DFT results

1. Pt6AgAuZn4 in I4/mmm: PBEsol elastic constant C33 228.2 GPa, elastic constant C44 81.94 GPa, Poisson's ratio (Hill average) 0.364, longitudinal speed of sound in a polycrystal 4.160 km/s, transverse speed of sound in a polycrystal 1.923 km/s, elastic Debye temperature 264.0 K
2. LiNbO3 in R3m: PBEsol elastic constant C33 200.0 GPa, elastic constant C44 12.84 GPa, Poisson's ratio (Hill average) 0.392 [observed: LiNbO3 (trigonal, R3c): Poisson's ratio = 0.258 (single crystal, 293 K, Hill average of single-crystal constants, adiabatic, resonance)]
3. NaLi2IrH6 in P-3m1: SG4 elastic constant C33 78.41 GPa, elastic constant C44 4.94 GPa, Poisson's ratio (Hill average) 0.255
4. Sr5Pt2Sn in I4/mcm: r²SCAN elastic constant C33 48.11 GPa, elastic constant C44 19.67 GPa, Poisson's ratio (Hill average) 0.295, longitudinal speed of sound in a polycrystal 3.101 km/s, transverse speed of sound in a polycrystal 1.672 km/s, elastic Debye temperature 173.8 K
5. Ti6RuRh in I4/mmm, on the lattice of Zr6RuRh: r²SCAN elastic constant C33 69.50 GPa, elastic constant C44 22.91 GPa, Poisson's ratio (Hill average) 0.232, longitudinal speed of sound in a polycrystal 4.054 km/s, transverse speed of sound in a polycrystal 2.396 km/s, elastic Debye temperature 290.3 K
6. In4GaN5 in I-4: r²SCAN elastic constant C33 197.0 GPa, elastic constant C44 95.29 GPa, Poisson's ratio (Hill average) 0.314, Vickers hardness (empirical estimate) 9.623 GPa, longitudinal speed of sound in a polycrystal 5.879 km/s, transverse speed of sound in a polycrystal 3.064 km/s
7. RbAgC2 in P42/mmc: r²SCAN elastic constant C33 13.14 GPa, elastic constant C44 2.37 GPa, Poisson's ratio (Hill average) 0.299
8. TaCo2Al3 in P4/mmm: PBEsol elastic constant C33 257.6 GPa, elastic constant C44 142.3 GPa, Poisson's ratio (Hill average) 0.254, longitudinal speed of sound in a polycrystal 6.321 km/s, transverse speed of sound in a polycrystal 3.630 km/s, elastic Debye temperature 511.6 K
9. Lu3C2 in P-3m1, on the lattice of Sc3C2: HSE06 elastic constant C33 163.8 GPa, elastic constant C44 19.23 GPa, Poisson's ratio (Hill average) 0.317, longitudinal speed of sound in a polycrystal 4.011 km/s, transverse speed of sound in a polycrystal 2.078 km/s, elastic Debye temperature 270.8 K
10. PbBi2O6 in P-31m: WC elastic constant C33 70.11 GPa, elastic constant C44 35.40 GPa, Poisson's ratio (Hill average) 0.311, longitudinal speed of sound in a polycrystal 3.879 km/s, transverse speed of sound in a polycrystal 2.030 km/s, elastic Debye temperature 266.9 K
11. Lu2MoO6 in I-42m: r²SCAN elastic constant C33 228.6 GPa, elastic constant C44 24.48 GPa, Poisson's ratio (Hill average) 0.374, longitudinal speed of sound in a polycrystal 5.131 km/s, transverse speed of sound in a polycrystal 2.298 km/s, elastic Debye temperature 323.6 K
12. YSc4AlN6 in P3m1: HSE06 elastic constant C33 462.9 GPa, elastic constant C44 143.4 GPa, Poisson's ratio (Hill average) 0.218, longitudinal speed of sound in a polycrystal 9.396 km/s, transverse speed of sound in a polycrystal 5.642 km/s, elastic Debye temperature 827.8 K
13. InSCl in R3m: r2SCAN+D3(BJ) elastic constant C33 29.29 GPa, elastic constant C44 4.80 GPa, Poisson's ratio (Hill average) 0.325
14. Nb8Ru3Zn in P4/mmm: r²SCAN elastic constant C33 294.1 GPa, elastic constant C44 58.24 GPa, Poisson's ratio (Hill average) 0.385, longitudinal speed of sound in a polycrystal 5.453 km/s, transverse speed of sound in a polycrystal 2.358 km/s, elastic Debye temperature 311.0 K
15. Zn2Al2S2Se3 in P-3m1: LDA elastic constant C33 78.04 GPa, elastic constant C44 15.69 GPa, Poisson's ratio (Hill average) 0.295
16. ScNi2InN in P4/mmm: PBEsol elastic constant C33 355.4 GPa, elastic constant C44 37.54 GPa, Poisson's ratio (Hill average) 0.333, longitudinal speed of sound in a polycrystal 5.593 km/s, transverse speed of sound in a polycrystal 2.799 km/s, elastic Debye temperature 395.0 K
17. RbLi2AsCl6 in R-3: PBEsol elastic constant C33 25.79 GPa, elastic constant C44 5.29 GPa, Poisson's ratio (Hill average) 0.278, longitudinal speed of sound in a polycrystal 3.409 km/s, transverse speed of sound in a polycrystal 1.891 km/s, elastic Debye temperature 209.6 K
18. Rb2SI4 in I4/mmm: PBEsol elastic constant C33 14.81 GPa, elastic constant C44 5.53 GPa, Poisson's ratio (Hill average) 0.257, longitudinal speed of sound in a polycrystal 2.048 km/s, transverse speed of sound in a polycrystal 1.171 km/s, elastic Debye temperature 109.6 K
19. La3Te4 in R-3m, on the lattice of La3Se4: rVV10 elastic constant C33 98.47 GPa, elastic constant C44 36.04 GPa, Poisson's ratio (Hill average) 0.386
20. MgSnF6 in R-3: PBEsol+D3 (remark: doubtful: it relaxed to a cell whose proportions differ from the given one's by over 8%) elastic constant C33 100.4 GPa, elastic constant C44 55.40 GPa, Poisson's ratio (Hill average) 0.212, longitudinal speed of sound in a polycrystal 4.718 km/s, transverse speed of sound in a polycrystal 2.853 km/s, elastic Debye temperature 402.7 K
21. Ag2NiSn in P4/nmm: HSE06 (remark: doubtful: it relaxed to a cell whose proportions differ from the given one's by over 8%) elastic constant C33 104.0 GPa, elastic constant C44 38.90 GPa, Poisson's ratio (Hill average) 0.396, longitudinal speed of sound in a polycrystal 3.677 km/s, transverse speed of sound in a polycrystal 1.525 km/s, elastic Debye temperature 201.1 K
22. Sr3Mg2Ag2Sb4 in P-3m1, on the lattice of Sr3Mg2Ag2As4: PBEsol elastic constant C33 94.40 GPa, elastic constant C44 44.43 GPa, Poisson's ratio (Hill average) 0.301, longitudinal speed of sound in a polycrystal 4.707 km/s, transverse speed of sound in a polycrystal 2.510 km/s, elastic Debye temperature 287.7 K
23. La2NiPtGa4Al8 in I4/mmm: r²SCAN elastic constant C33 173.4 GPa, elastic constant C44 67.65 GPa, Poisson's ratio (Hill average) 0.239, longitudinal speed of sound in a polycrystal 5.630 km/s, transverse speed of sound in a polycrystal 3.297 km/s, elastic Debye temperature 412.3 K
24. LaCoAl6 in P4/mmm, on the lattice of LaCoGa6: HSE06 elastic constant C33 201.4 GPa, elastic constant C44 52.61 GPa, Poisson's ratio (Hill average) 0.253, longitudinal speed of sound in a polycrystal 6.610 km/s, transverse speed of sound in a polycrystal 3.800 km/s, elastic Debye temperature 479.4 K